First-principles data

## rhombohedral In3Se (11-20) (R-3m, #166), 9.8 Å thin film
vdW-DF3-opt1 results
density of states within about 0.2 eV of the Fermi energy: 0.416 states/eV per atom

## cubic Al2CuRu (110) (Fm-3m, #225), 10.5 Å thin film
vdW-DF-C09 results
density of states within about 0.2 eV of the Fermi energy: 0.413 states/eV per atom

## orthorhombic Ni3Pd2GeSi3 (010) (Amm2, #38), 10.7 Å thin film
HSEsol results
density of states within about 0.2 eV of the Fermi energy: 0.266 states/eV per atom

## Hf2Ni4ZnAl (P-3m1), (10-10) surface, 3.5 Å film
GGA-PBEsol results
remark: doubtful
density of states within about 0.2 eV of the Fermi energy: 0.894 states/eV per atom

## tetragonal Al3PdCo2 (110) (P4/mmm, #123), 5.9 Å thin film
r²SCAN results
density of states within about 0.2 eV of the Fermi energy: 0.431 states/eV per atom
degree of spin polarisation around EF: 5.28 %
highest spin magnetic moment among all atomic sites: 1.157 μB

## tetragonal Ni3Ti5 (110) (P4/mmm, #123), 8.4 Å thin film
HSE06 results
density of states within about 0.2 eV of the Fermi energy: 0.637 states/eV per atom

## hexagonal GaCuTi4N2 (11-20) (P-6m2, #187), 4.4 Å thin film
r²SCAN results
density of states within about 0.2 eV of the Fermi energy: 0.801 states/eV per atom

## cubic InTi3 (111) (Pm-3m, #221), 11.9 Å thin film
LDA results
density of states within about 0.2 eV of the Fermi energy: 1.633 states/eV per atom

## orthorhombic DySBr (Pmmn, #59), freestanding sheet, N = 2 layers
rVV10 results
remark: doubtful: the run may have ended in a false, metastable or unconverged electronic or spin state
density of states within about 0.2 eV of the Fermi energy: 1.263 states/eV per atom
degree of spin polarisation around EF: -99.80 %

## BaMgGa3, (100) film, about 14 Å thick, with In for the outermost Ga
GGA-PBEsol results
density of states within about 0.2 eV of the Fermi energy: 0.469 states/eV per atom

## orthorhombic IrLaGe2 (001) (Cmcm, #63), 8.7 Å thin film
r²SCAN results
density of states within about 0.2 eV of the Fermi energy: 0.581 states/eV per atom

## hexagonal Nb4GeC2Sb (11-20) (P-6m2, #187), 4.9 Å thin film
GGA-PBEsol results
density of states within about 0.2 eV of the Fermi energy: 0.556 states/eV per atom

## NiCoLaAs2, (100)-cut slab, around 8 angstroms thick, outermost lanthanum swapped out for neodymium
GGA-PBEsol results
remark: doubtful
density of states within about 0.2 eV of the Fermi energy: 1.216 states/eV per atom
degree of spin polarisation around EF: 30.24 %

## hexagonal aluminium diboride (AlB2) (P6/mmm, #191), (11-20) surface, 9.0 Å thin film
r²SCAN+D3(BJ) results
density of states within about 0.2 eV of the Fermi energy: 0.196 states/eV per atom

## tetragonal Y5AsSb4 (I4/mmm, #139)
r²SCAN results
density of states within about 0.2 eV of the Fermi energy: 0.090 states/eV per atom

## monoclinic VMoSe2Te2 (Pm, #6), freestanding sheet, 1L nanosheet
r²SCAN results
density of states within about 0.2 eV of the Fermi energy: 0.413 states/eV per atom
degree of spin polarisation around EF: -38.36 %
highest spin magnetic moment among all atomic sites: 1.094 μB